Calculated properties

r²SCAN+rVV10 run on Co at the coincidence interface of Rh(111) with two sheets of graphene, one solute atom per 0.81 nm², matched at 13:16 surface cells, rotated by 13.9°, graphene strained by -1.6% and -1.6% (remark: not checked against measurements; an idealized interface, with no sites tried inside the graphene; the host has moments that may be an artifact) finished: free-surface segregation energy from a substitutional site in bulk Rh (negative if bound) (solute on the graphene fracture surface) = 3.88 eV
r²SCAN+rVV10 with HSE06 band edges run on ordered In0.75Al0.25As (P-43m), substitutional platinum on the indium site (Pt_{In}), alloy with an ordered atomic arrangement finished: zero phonon line (hole capture at charge -1) = 0.70 eV
PBEsol ΔSCF on HSE06 geometries run on SiO2/Si(111), Si atom (bonded to 4 Si at 2.33 to 2.36 Å; 2.6 Å from the defect's centre; 7.9 Å into the Si from the other interface) at interstitial H (charge -1; 8.5 Å into the Si from the interface) in a stack (remark: atoms' shifts narrowly missed their lab check; one small model of the interface; the frozen core made Si's shifts 12% too large in test molecules) finished: core-level Si 2p binding-energy shift (relative to the same atom without the defect) = -0.48 eV, initial-state part of the Si 2p shift (relative to the same atom without the defect) = -0.45 eV, final-state (screening) part of the Si 2p shift (relative to the same atom without the defect) = -0.03 eV
r²SCAN+rVV10 run on AlN(0001), with three F for every four top Al atoms, S atom (bonded to H and C, and to Al of the surface; donating an H bond to F) of intact adsorbed EtSH, coverage 1.00 per nm² (remark: the slab has an unscreened polarization field; a bond of the surface opens) finished: bond length S-H = 1.36 Å, bond length S-C = 1.84 Å, bond length S-Al (to the surface) = 2.39 Å, hydrogen-bond length from H to its acceptor (donated to F) = 1.86 Å, height above the adsorbate-free surface's top heavy atom = 0.6 Å
HSE06 run on monoclinic zirconium oxide, complex formed by substitutional chlorine on the oxygen site and substitutional yttrium on the zirconium site (Cl_{O}–Y_{Zr}), charge-state-specific ground-state geometry (remark: the supercell may bias an open shell's anisotropy; unreliable, as a carrier is only weakly bound; not checked against measurements) finished: lowest principal value of the elastic dipole (positive if it expands the crystal) (charge -1, Fermi level at the valence band top) = 6.5 eV, middle principal value of the elastic dipole (positive if it expands the crystal) (charge -1, Fermi level at the valence band top) = 17.3 eV, highest principal value of the elastic dipole (positive if it expands the crystal) (charge -1, Fermi level at the valence band top) = 28.6 eV
r²SCAN run on amorphous ternary oxide containing gallium and zinc in a mole ratio of 1 to 2, O atom (bonded to 1 Ga and 3 Zn; 2.93 Å from the defect) at an O vacancy (charge +2; the missing O was bonded to 2 Ga and 2 Zn; nearest metals Zn at 2.1 Å, Ga at 2.2 Å, Ga at 2.5 Å, Zn at 2.6 Å and Zn at 3.1 Å) (remark: not checked against measurements; a learned potential made the glass; includes a lasting rearrangement of the glass; without the cell's charged background, about 0.2 eV higher per unit of positive charge; with the core hole its sign may differ) finished: initial-state O 1s binding-energy shift (relative to its element's mean in the defect-free film) = 0.01 eV, initial-state O 1s binding-energy shift (relative to the same atom without the defect) = -0.10 eV
RPBE//r²SCAN+rVV10 run on SrF2 (111), ligand transfer F* + AlCl(CH3)2 → CH3* + AlFCl(CH3), which hands CH3 to a top Sr atom (originally bonded to 7 F), 1.29 nm² supercell (remark: not checked against measurements) finished: adsorption energy before reaction (negative if bound) = -0.79 eV, reaction energy (from the separated reactants to the separated products) = 1.33 eV, reaction energy (from the separated reactants to the adsorbed products, before desorption) = 0.33 eV, desorption energy of the gaseous product = 1.00 eV
PBEsol on HSE06 geometries run on monoclinic hafnium dioxide, complex formed by substitutional titanium on the hafnium site and substitutional zirconium on the hafnium site (Ti_{Hf}–Zr_{Hf}), charge +1, spin 1/2, about C1 symmetry, nucleus: Hf with 7 O at 2.03 to 2.27 Å, 2.27 Å from the atom with the most spin (remark: hardly checked against measurements for such a metal; the isotropic part lacks core polarization) finished: isotropic ¹⁷⁷Hf hyperfine coupling a = -9.92 MHz, axial ¹⁷⁷Hf hyperfine coupling b (A∥ = a + 2b) = -0.33 MHz
HSE06 run on beta-gallia (C2/m), complex formed by substitutional carbon on the oxygen site and substitutional zirconium on the gallium site (C_{O}–Zr_{Ga}), charge-state-specific ground-state geometry (remark: the pair may not be bound; not checked against measurements) finished: relaxation volume (charge +1, Fermi level at the valence band top) = 11.6 Å³, relaxation volume (charge +1, Fermi level at the conduction band bottom) = 19.0 Å³, slope of the formation energy with tensile biaxial strain in the (001) plane (charge +1, Fermi level at the valence band top) = -368 meV/%, slope of the formation energy with tensile strain under uniaxial stress along [100] (charge +1, Fermi level at the valence band top) = -131 meV/%
a mean-field microkinetic model on r²SCAN+rVV10//rev-vdW-DF2 (worse than guessing on published processes) run on thermal ALD of Ni on Ni(111) from Ni(tmeda)Cl2, then CH3CH2I, then H2, doses: 10 Pa for 2 s then 100 Pa for 10 s then 100 Pa for 10 s, with 5 s purges, tmeda: tetramethylethylenediamine (remark: this model missed its lab check; the model has no sink for the precursor's carbon, so any that stays limits growth; the precursor may be bound too weakly, as this method favours another spin; self-limited growth) finished: net Ni growth per cycle (300 °C) = 0.64 atoms/nm², net Ni growth per cycle (400 °C) = 1.3 atoms/nm²
optB88-vdW//rev-vdW-DF2 run on CH2CCHCCH adsorbed on the Al-terminated NiAl(100) surface (remark: the same calculation in rev-vdW-DF2 missed its lab check on binding energies) finished: harmonic free energy of adsorption at 10 Pa (200 °C) = -3.02 eV, harmonic free energy of adsorption at 10 Pa (300 °C) = -2.69 eV, harmonic free energy of adsorption at 10 Pa (400 °C) = -2.37 eV
LAK on r²SCAN geometries run on amorphous InGaZnO_x (In/Ga/Zn molar ratio 3/1/1), In atom (with a share of the trapped electrons; neighbours O at 2.12, 2.23, 2.25 and 2.28 Å; H at 2.03 Å; nearest metal Ga at 2.76 Å; 1.98 Å from the defect) at an O vacancy with one H 2.8 Å away (charge -1; as H on metal; the missing O was bonded to 3 In and 1 Ga; the metals nearest to the vacant site are Ga at 1.4 Å, In at 2.0 Å, In at 2.5 Å, In at 3.6 Å and Ga at 3.9 Å) (remark: such values missed their lab check, which had only other elements; a learned potential made the glass; metals trap two of the electrons, and in HSE06 such forms are almost never as stable as charge +1) finished: quadrupole coupling C_Q of ¹¹⁵In = 219 MHz, field-gradient asymmetry η = 0.53
LAK with a full core hole on r²SCAN geometries run on amorphous InGaZnO_x (In/Ga/Zn molar ratio 3/2/1), O atom (neighbours Ga at 1.85 Å (which has 4 O), Ga at 1.93 Å (5 O), In at 2.17 Å (6 O)), non-defective cell, melt-quench realization 7, spectrum broadened by 1 eV, photon energies calibrated using the experimental ZnO peak (remark: not checked against measurements; a learned potential made the glass) finished: peak cross-section of the O K-edge absorption (1st of 3 peaks) = 1.17 Mb, peak cross-section of the O K-edge absorption (2nd of 3 peaks) = 1.01 Mb, peak cross-section of the O K-edge absorption (3rd of 3 peaks) = 0.62 Mb
PBEsol run on Ca diffusion along the Σ5 (210)[001] symmetric tilt grain boundary in fcc Rh (remark: the same calculation in r2SCAN missed its lab check) finished: energy of the substitutional Ca above the most stable state of Ca there = 0.44 eV, energy of the pair of substitutional Ca and a vacancy on Rh sites above the most stable state of Ca there = 0.00 eV, energy of the Ca interstitial or interstitialcy above the most stable state of Ca there = 1.51 eV
rev-vdW-DF2 + harmonic transition-state theory run on H migration toward the interior of TiSi at its Si/Ti-terminated (210) facet, axes b < c < a, the most weakly bound atom of an adsorbed layer of 10.3 H atoms/nm² (10 per cell), with the others left on the surface, from its most stable site on the surface to that up to 2.15 Å deep, no tunneling (remark: not checked against measurements; the saddle leads to a state with another adatom moved) finished: log10 of the rate constant in s⁻¹ (200 °C) = 6.3, log10 of the rate constant in s⁻¹ (300 °C) = 7.5, log10 of the rate constant in s⁻¹ (400 °C) = 8.3
transition-state theory on RPBE//r²SCAN+rVV10 run on Ge(111):H (1 H per top Ge), etch step (*Ge)GeHCl2 + HF(g) + H2O(g) → *GeH + GeHCl2F(g) + H2O(g) (HF breaking the last Ge-Ge back bond, with H2O as the proton's relay), cell area 1.25 nm² (remark: r2SCAN+rVV10 missed its lab check on barriers; a lower path may exist; this method's largest rise lies between other states) finished: log10 of the rate constant of crossing the barrier in s⁻¹ (from the adsorbed state, 25 °C) = -19.4, log10 of the rate constant of crossing the barrier in s⁻¹ (from the adsorbed state, 250 °C) = -6.3
HSE06 ΔSCF run on amorphous HfO2 on amorphous InGa3Zn2O8, In atom (bonded to 4 O at 2.02 to 2.10 Å; 3.0 Å from the defect's centre; 5.4 Å into the amorphous InGa3Zn2O8 from the interface) at an O vacancy with added 2 H (charge +2; 5.9 Å into the amorphous InGa3Zn2O8 from the interface) in a stack (remark: atoms' shifts narrowly missed their lab check; one small model of the interface; includes a wider rearrangement of the stack; atoms move off their sites; the passivant doesn't stay bonded at the defect) finished: core-level In 3d binding-energy shift (relative to the mean line inside the amorphous InGa3Zn2O8 without the defect) = 0.53 eV
r²SCAN run on amorphous ternary oxide containing indium and gallium in a mole ratio of 2 to 1, O atom (bonded to 3 In and 1 Ga; 3.31 Å from the defect) at interstitial H (charge +1; as a hydroxyl; nearest metals Ga at 2.4 Å, In at 2.6 Å, Ga at 2.9 Å, In at 2.9 Å and In at 3.1 Å) (remark: such values missed their lab check; a learned potential made the glass; the sign means little, as η is near 1) finished: quadrupole coupling C_Q of ¹⁷O = 2.21 MHz, field-gradient asymmetry η = 0.99
PBEsol on rescaled r²SCAN geometries run on ruthenium monoaluminide (Pm-3m), free-standing (110) nanofilm (thickness 4.01 nm), 19-layer slab (remark: this method missed its lab check on elements' work functions) finished: work function = 4.83 eV
PBEsol ΔSCF on r²SCAN+rVV10 geometries run on Ir(111), with a quarter layer of O in fcc hollows (2×2), surface Ir atom (bonded to 9 Ir, and to N of the adsorbate; 1.2 Å below the adsorbate-free surface's top heavy atom) beside reacted SiH2(NMe2)2 (split into C4H12N2Si (on Ir and O), H (on O) and H (on Ir)), coverage 0.98 per nm² (remark: its lab check passed, but had no case like this; other products may be lower) finished: core-level Ir 4f7/2 binding energy (from the Fermi level, calibrated to one measured line) = 60.74 eV, core-level Ir 4f7/2 binding-energy shift (relative to the substrate's own line) = -0.07 eV
ωB97M-V/C-PCM//B3LYP-D4 run on splitting of the Si–F bond in Si(SiH3)3–F (a cluster mimicking Si after halogen-based etching) by molecular water under aqueous conditions, no further explicit waters, etchant at 1 mol/L, direct path with no adduct (remark: this method missed its lab check) finished: Gibbs energy barrier at 25 °C (largest rise from the reactants or any minimum reached first) = 130.6 kJ/mol, log10 of the Eyring rate per bond in s⁻¹ (25 °C, in pure water) = -10.1
rev-vdW-DF2 run on adsorbed SiH3SiH2SiH2 on the Si-terminated (111) surface of NiSi2 at a preadsorbed Si coverage of 15.6 atoms nm⁻², supercell area of 1.15 nm² (remark: the surface itself rearranges; the layer rearranges into a lower form than its reference) finished: net Bader charge on the adsorbate = 0.10 e, work function change on adsorption = -0.41 eV, highest harmonic wavenumber of the adsorbate = 2156 cm-1
HSE06 run on A-lanthanum(III) oxide, complex formed by substitutional nitrogen on the oxygen site and substitutional zirconium on the lanthanum site (N_{O}–Zr_{La}), charge +1, spin 1/2, on the O site with 6 La at a mean 2.73 Å, about C1 symmetry, nucleus: La with 6 O at 2.35 to 2.72 Å and 1 N at 2.76 Å, 2.76 Å from the atom with the most spin (remark: this charge is never the stable one; the isotropic part lacks core polarization) finished: principal ¹³⁹La hyperfine value (smallest in size) = -8.34 MHz, principal ¹³⁹La hyperfine value (middle in size) = -12.4 MHz, principal ¹³⁹La hyperfine value (largest in size) = -14.7 MHz
r²SCAN+rVV10 on rev-vdW-DF2 geometries run on OH-saturated 4H-SiC(0001), each outermost Si carrying one OH, ordered monolayer of the aminosilane C8H21NSi (O-H* + R-SiMe2(NMe2) → O-SiMe2R* + HNMe2, R = butyl), 3.05 molecules/nm², 1 per cell (remark: this kind of calculation missed its lab check; on the hexagonally stacked one of this polytype's two terraces; such changes were mostly too negative; the uncoated slab has two close forms, which differ in work function; the reference surface relaxed to a lower form) finished: change in work function on coating (the step in the vacuum level, with no band bending) = -0.23 eV
transition-state theory on PBEsol run on Ni monomer at an A step (square microfacet) on Pt(111) (remark: the same calculation in r2SCAN+rVV10 missed its lab check on barriers; the prefactor is assumed, and may be tenfold off) finished: rate per path of descending the step by exchange (25 °C) = 80000 s⁻¹, rate per path of descending the step by exchange (100 °C) = 2.7e+06 s⁻¹, rate per path of descending the step by exchange (250 °C) = 1.4e+08 s⁻¹, rate per path of descending the step by exchange (400 °C) = 1.3e+09 s⁻¹
optB86b-vdW on r²SCAN geometries run on NbC (Fm-3m), Ca on Nb's site (remark: not checked against measurements) finished: solution energy (against bulk Ca and bulk Nb) = 1.98 eV
ωB97M-V/SMD//B3LYP-D4 run on aqueous reaction of water with the SiO2 model cluster SiF3-OSiH3 that breaks the Si–O bond, neat H₂O, associative path, 2 added explicit H₂O (remark: this method missed its lab check; no saddle was found, so a constrained structure stands in for it) finished: Gibbs energy of the first transition state relative to the separated reactants (Si-O forms, 25 °C) = 22.1 kJ/mol
r²SCAN+rVV10 run on hexagonal wurtzite Zn0.67Mg0.33O(0001) slab between the Ni-terminated (001) surfaces of two NiAl electrodes shorted together, 8 cation layers, chemically ordered alloy with zigzag chains of the minority cation, CsCl-structured NiAl strained to fit the film, sharp single-domain model, layers numbered in the direction of the polarization (remark: not checked against measurements) finished: density of states at the Fermi level in cation plane 7 = 0.0073 per eV per cation, density of states at the Fermi level in cation plane 8 = 0.033 per eV per cation
r²SCAN run on zincblende cadmium(II) telluride, complex formed by substitutional silver on the cadmium site and substitutional phosphorus on the tellurium site (Ag_{Cd}–P_{Te}), charge +2, atom: Te with 1 P at 2.58 Å and 3 Cd at 2.86 to 2.96 Å, 2.6 Å from the defect finished: Bader charge of Te (ground state) = -0.32 e, change in the Bader charge of Te (from the perfect crystal) = 0.28 e
r²SCAN+rVV10 run on OH-terminated anatase TiO2(001) with 4.7 terminal OH groups per nm², reaction O-Ti(NMe2)3* → O-TiH(NMe2)2* + MeN=CH2 (β-hydride elimination; following O-H* + Ti(NMe2)4 → O-Ti(NMe2)3* + HNMe2; the grafted Ti is bonded to one O of the surface), 1.28 nm² supercell (remark: the saddle may be that of another motion; the starting surface has a lower form) finished: Ti-H distance at the transition state (a bond that the reaction forms) = 1.75 Å, C-H distance at the transition state (a bond that the reaction breaks) = 2.26 Å, Ti-N distance at the transition state (a bond that the reaction breaks) = 2.40 Å, lower bound on the transition state's imaginary frequency = 81 cm-1
r²SCAN on r²SCAN+rVV10 geometries run on clean Ru(0001), intact adsorbed (3-aminopropyl)triethoxysilane, coverage = 0.63/nm2 finished: work function with the adsorbate = 3.13 eV
rev-vdW-DF2 run on reaction Si3H8* → SiH3SiH2* + SiH3* on Si-terminated IrSi(011) (axes b < a < c) precovered with 8.9 Cl per nm², supercell area of 1.57 nm² (remark: not checked against measurements) finished: reaction energy (each species adsorbed separately) = -2.19 eV